The (110) surface of LiMgPtSb in F-43m (9.1 Å film) was studied in HSE06, where its average DOS within approximately ±0.2 eV of the Fermi level equals 0.095 states/eV per atom. TiVC in No. 119 was studied in rMS-RPBEl, where its average DOS within approximately ±0.2 eV of the Fermi level equals 0.550 states/eV per atom. An ultrathin sheet of cobalt(II) selenide (CoSe) in No. 166 (layer number N = 1) was studied in rVV10, where its average DOS within approximately ±0.2 eV of the Fermi level equals 1.005 states/eV per atom. The (100) surface of Sr2Sc2Bi2S in I4/mmm (4.9 Å film) was studied in r2SCAN, where its average DOS within approximately ±0.2 eV of the Fermi level equals 1.199 states/eV per atom. Sc5As4Se(010) in No. 71 (10.8 Å thin film) was studied in BEEF-vdW, where its average DOS within approximately ±0.2 eV of the Fermi level equals 0.252 states/eV per atom. Within r²SCAN+rVV10, Sc6Al2O in Fm-3m is found to have an average DOS within approximately ±0.2 eV of the Fermi level of 0.999 states/eV per atom. Zr3Fe2Cu in No. 123 was studied in mBEEF, where its average DOS within approximately ±0.2 eV of the Fermi level equals 0.536 states/eV per atom. Y3Cu4Zn2(110) in No. 12 (7.8 Å thin film) was studied in PBEsol, where its average DOS within approximately ±0.2 eV of the Fermi level equals 0.852 states/eV per atom. Within LDA (VWN), Sc3Zn2In in P4/mmm is found to have an average DOS within approximately ±0.2 eV of the Fermi level of 0.837 states/eV per atom. Within r2SCAN, MnPtAl(11-20) in No. 194 (4.3 Å thin film) is found to have an average DOS within approximately ±0.2 eV of the Fermi level of 0.666 states/eV per atom, a degree of spin polarisation around EF of -29.97 % and a largest local spin magnetic moment μ_spin of 4.017 μ_B. Within BLYP, the (101) surface of PtAl4Ge in P4/mmm (6.9 Å film) is found to have an average DOS within approximately ±0.2 eV of the Fermi level of 0.262 states/eV per atom. TaNi4Ga(010) in No. 12 (15.5 Å thin film) was studied in HSEsol, where its average DOS within approximately ±0.2 eV of the Fermi level equals 0.411 states/eV per atom.